Calculations on rhombohedral BaF6Ni in R-3 with CHGNet 0.3.0+D3(BJ) (machine-learned potential) yield an elastic stiffness coefficient c11 of 40.75 GPa, an elastic stiffness coefficient c12 of 37.49 GPa, an elastic stiffness coefficient c13 of 24.54 GPa, an elastic stiffness coefficient c33 of 53.31 GPa and an elastic stiffness coefficient c44 of -1.37 GPa.
With MACE-MPA-0 (machine-learned potential), we obtain for NbAu in P4/nmm an elastic stiffness coefficient c11 of 229.6 GPa, an elastic stiffness coefficient c12 of 129.9 GPa, an elastic stiffness coefficient c13 of 140.1 GPa, an elastic stiffness coefficient c33 of 219.0 GPa and an elastic stiffness coefficient c44 of 61.44 GPa.
Calculations on Zn2C in P-3m1 with PET-MAD-S 1.6 (machine-learned potential) (remark: doubtful: the cell is unstable against strain in DFT) yield an elastic stiffness coefficient c11 of 199.4 GPa, an elastic stiffness coefficient c12 of 25.23 GPa, an elastic stiffness coefficient c13 of 13.89 GPa, an elastic stiffness coefficient c33 of 72.14 GPa and an elastic stiffness coefficient c44 of -27.22 GPa.
With SevenNet-l3i5 (machine-learned potential), we obtain for tetragonal Al3LaNi in I-4m2 (remark: doubtful: the cell is unstable against strain in DFT) an elastic stiffness coefficient c11 of 118.1 GPa, an elastic stiffness coefficient c12 of 58.66 GPa, an elastic stiffness coefficient c13 of 72.10 GPa, an elastic stiffness coefficient c33 of 112.5 GPa and an elastic stiffness coefficient c44 of -0.94 GPa.
Calculations on KAuICl in R3m with SevenNet-0 (machine-learned potential) yield an elastic stiffness coefficient c11 of 6.53 GPa, an elastic stiffness coefficient c12 of 5.53 GPa, an elastic stiffness coefficient c13 of 6.95 GPa, an elastic stiffness coefficient c33 of 15.44 GPa and an elastic stiffness coefficient c44 of -0.14 GPa.
With DFT (PBEsol), we obtain for cubic NiPd in Pm-3m (remark: doubtful: the cell is unstable against strain in DFT) an elastic stiffness coefficient c11 of 171.5 GPa, an elastic stiffness coefficient c12 of 204.6 GPa and an elastic stiffness coefficient c44 of 136.0 GPa.
With PET-OMat-S (machine-learned potential), we obtain for tetragonal Cu5TeY in P4/mmm an elastic stiffness coefficient c11 of 73.18 GPa, an elastic stiffness coefficient c12 of 74.83 GPa, an elastic stiffness coefficient c13 of 65.46 GPa, an elastic stiffness coefficient c33 of 128.7 GPa and an elastic stiffness coefficient c44 of -19.74 GPa.
With DFT (PBEsol), we obtain for trigonal ordered Li0.5Na0.5AgSe in P-3m1 (remark: doubtful: the cell is unstable against strain in DFT) an elastic stiffness coefficient c11 of 62.79 GPa, an elastic stiffness coefficient c12 of 60.23 GPa, an elastic stiffness coefficient c13 of 17.11 GPa, an elastic stiffness coefficient c33 of 41.94 GPa and an elastic stiffness coefficient c44 of 4.56 GPa.
Calculations on trigonal AsB3InP3 in P3m1 with HISS (remark: doubtful: the cell is unstable against strain in DFT) yield an elastic stiffness coefficient c11 of 261.7 GPa, an elastic stiffness coefficient c12 of 69.60 GPa, an elastic stiffness coefficient c13 of 9.99 GPa, an elastic stiffness coefficient c33 of 88.92 GPa and an elastic stiffness coefficient c44 of -23.33 GPa.
With N12, we obtain for Sr3Sc2O5S in P4/mmm an elastic stiffness coefficient c11 of 179.0 GPa, an elastic stiffness coefficient c12 of 100.1 GPa, an elastic stiffness coefficient c13 of 51.50 GPa, an elastic stiffness coefficient c33 of 132.7 GPa and an elastic stiffness coefficient c44 of -287.0 GPa.
With rigid-ion Morse (force field), we obtain for rhombohedral O2SrZn in R-3m (remark: doubtful: it relaxed to a cell whose proportions differ from the given one's by over 8%) an elastic stiffness coefficient c11 of 54.09 GPa, an elastic stiffness coefficient c12 of 22.19 GPa, an elastic stiffness coefficient c13 of 34.88 GPa, an elastic stiffness coefficient c33 of 205.2 GPa and an elastic stiffness coefficient c44 of -36.30 GPa.
With DFT (PBEsol), we obtain for cubic AgSbSn in F-43m an elastic stiffness coefficient c11 of 96.45 GPa, an elastic stiffness coefficient c12 of 53.31 GPa and an elastic stiffness coefficient c44 of -0.28 GPa.
Calculations on tetragonal AgAu3Zr2 in P4/mmm with DFT (PBEsol) (remark: doubtful: the cell is unstable against strain in DFT) yield an elastic stiffness coefficient c11 of 124.6 GPa, an elastic stiffness coefficient c12 of 145.8 GPa, an elastic stiffness coefficient c13 of 154.0 GPa, an elastic stiffness coefficient c33 of 143.3 GPa and an elastic stiffness coefficient c44 of 63.31 GPa.
Calculations on tetragonal HgMgYZn2 in I-4m2 with DFT (PBEsol) (remark: doubtful: the cell is unstable against strain in DFT) yield an elastic stiffness coefficient c11 of 54.98 GPa, an elastic stiffness coefficient c12 of 102.8 GPa, an elastic stiffness coefficient c13 of 55.55 GPa, an elastic stiffness coefficient c33 of 113.3 GPa and an elastic stiffness coefficient c44 of 40.25 GPa.
Calculations on rhombohedral BaILiO6Sr in R3 with DFT (PBEsol) (remark: doubtful: the cell is unstable against strain in DFT) yield an elastic stiffness coefficient c11 of 69.62 GPa, an elastic stiffness coefficient c12 of 126.6 GPa, an elastic stiffness coefficient c13 of 46.54 GPa, an elastic stiffness coefficient c33 of 179.0 GPa and an elastic stiffness coefficient c44 of 35.24 GPa.
Calculations on trigonal In7Sn2 in P-31m with PET-OMat-S (machine-learned potential) yield an elastic stiffness coefficient c11 of 49.07 GPa, an elastic stiffness coefficient c12 of 36.33 GPa, an elastic stiffness coefficient c13 of 27.11 GPa, an elastic stiffness coefficient c33 of 52.95 GPa and an elastic stiffness coefficient c44 of 3.52 GPa.
Calculations on NaOsF6 in R-3m with SevenNet-l3i5 (machine-learned potential) (remark: doubtful: the cell is unstable against strain in DFT) yield an elastic stiffness coefficient c11 of -12.79 GPa, an elastic stiffness coefficient c12 of 66.41 GPa, an elastic stiffness coefficient c13 of 17.30 GPa, an elastic stiffness coefficient c33 of 22.06 GPa and an elastic stiffness coefficient c44 of 3.97 GPa.
Calculations on cubic Al2PtRh in Fm-3m with DFT (PBEsol) (remark: doubtful: the cell is unstable against strain in DFT) yield an elastic stiffness coefficient c11 of 174.2 GPa, an elastic stiffness coefficient c12 of 224.8 GPa and an elastic stiffness coefficient c44 of 105.3 GPa.
With PET-OMat-S (machine-learned potential), we obtain for tetragonal CuNbRh in I4mm (remark: doubtful: the cell is unstable against strain in DFT) an elastic stiffness coefficient c11 of 193.1 GPa, an elastic stiffness coefficient c12 of 207.1 GPa, an elastic stiffness coefficient c13 of 138.8 GPa, an elastic stiffness coefficient c33 of 317.7 GPa and an elastic stiffness coefficient c44 of 81.99 GPa.
With MACE-MPA-0 (machine-learned potential), we obtain for hexagonal CoIn2Sn in P63/mmc (remark: doubtful: the cell is unstable against strain in DFT) an elastic stiffness coefficient c11 of -27.93 GPa, an elastic stiffness coefficient c12 of 202.3 GPa, an elastic stiffness coefficient c13 of 50.30 GPa, an elastic stiffness coefficient c33 of 89.36 GPa and an elastic stiffness coefficient c44 of 17.13 GPa.
Calculations on tetragonal CdGaSn2 in P4/mmm with optPBE-vdW yield an elastic stiffness coefficient c11 of 47.34 GPa, an elastic stiffness coefficient c12 of 42.58 GPa, an elastic stiffness coefficient c13 of 39.96 GPa, an elastic stiffness coefficient c33 of 42.48 GPa and an elastic stiffness coefficient c44 of 4.08 GPa.
Calculations on rhombohedral Al2AuBa2 in R-3m with HSE12 yield an elastic stiffness coefficient c11 of 67.26 GPa, an elastic stiffness coefficient c12 of 25.72 GPa, an elastic stiffness coefficient c13 of 2.75 GPa, an elastic stiffness coefficient c33 of 30.60 GPa and an elastic stiffness coefficient c44 of -5.56 GPa.
With SevenNet-l3i5 (machine-learned potential), we obtain for Ti4Zr in I4/m (remark: doubtful: it relaxed to a cell whose proportions differ from the given one's by over 8%) an elastic stiffness coefficient c11 of 117.9 GPa, an elastic stiffness coefficient c12 of 112.1 GPa, an elastic stiffness coefficient c13 of 109.4 GPa, an elastic stiffness coefficient c33 of 138.3 GPa and an elastic stiffness coefficient c44 of 22.84 GPa.
With HISS, we obtain for cubic HfIrRhSn in F-43m (remark: doubtful: the cell is unstable against strain in DFT) an elastic stiffness coefficient c11 of 54.99 GPa, an elastic stiffness coefficient c12 of 305.3 GPa and an elastic stiffness coefficient c44 of 78.88 GPa.
With SevenNet-0 (machine-learned potential), we obtain for rhombohedral Ba2CuNi in R3m an elastic stiffness coefficient c11 of 35.57 GPa, an elastic stiffness coefficient c12 of 22.92 GPa, an elastic stiffness coefficient c13 of -0.44 GPa, an elastic stiffness coefficient c33 of -1.73 GPa and an elastic stiffness coefficient c44 of -0.53 GPa.
Calculations on hexagonal ordered AuZn2Ge0.5Si0.5 in P-6m2 with MACE-MPA-0 (machine-learned potential) yield an elastic stiffness coefficient c11 of 88.89 GPa, an elastic stiffness coefficient c12 of 116.3 GPa, an elastic stiffness coefficient c13 of 60.28 GPa, an elastic stiffness coefficient c33 of 144.9 GPa and an elastic stiffness coefficient c44 of 8.44 GPa.
With PET-OMat-S (machine-learned potential), we obtain for tetragonal BaCd2Sb in P4mm an elastic stiffness coefficient c11 of 40.16 GPa, an elastic stiffness coefficient c12 of 21.94 GPa, an elastic stiffness coefficient c13 of 18.20 GPa, an elastic stiffness coefficient c33 of 26.90 GPa and an elastic stiffness coefficient c44 of -0.72 GPa.
With SevenNet-0 (machine-learned potential), we obtain for LuZrF6 in Fm-3m an elastic stiffness coefficient c11 of 218.5 GPa, an elastic stiffness coefficient c12 of 6.48 GPa and an elastic stiffness coefficient c44 of -5.83 GPa.
With vdW-DF-C09, we obtain for tetragonal Cl2Cs2K2O in I4/mmm an elastic stiffness coefficient c11 of 51.20 GPa, an elastic stiffness coefficient c12 of 11.64 GPa, an elastic stiffness coefficient c13 of 8.72 GPa, an elastic stiffness coefficient c33 of 43.21 GPa and an elastic stiffness coefficient c44 of -1.82 GPa.
Calculations on rhombohedral O2PdRu in R-3m with DFT (PBEsol) (remark: doubtful: the cell is unstable against strain in DFT) yield an elastic stiffness coefficient c11 of 178.7 GPa, an elastic stiffness coefficient c12 of 216.2 GPa, an elastic stiffness coefficient c13 of 171.7 GPa, an elastic stiffness coefficient c33 of 556.6 GPa and an elastic stiffness coefficient c44 of 57.07 GPa.
With r2SCAN meta-GGA, we obtain for Fe2RuCd3 in P4/mmm (remark: doubtful: the cell is unstable against strain in DFT) an elastic stiffness coefficient c11 of 46.98 GPa, an elastic stiffness coefficient c12 of 67.08 GPa, an elastic stiffness coefficient c13 of 133.0 GPa, an elastic stiffness coefficient c33 of 176.0 GPa and an elastic stiffness coefficient c44 of 51.45 GPa.
With PET-MAD-S 1.6 (machine-learned potential), we obtain for tetragonal Al5IrPt4 in P4/m an elastic stiffness coefficient c11 of 154.6 GPa, an elastic stiffness coefficient c12 of 188.8 GPa, an elastic stiffness coefficient c13 of 143.7 GPa, an elastic stiffness coefficient c33 of 285.3 GPa and an elastic stiffness coefficient c44 of 96.61 GPa.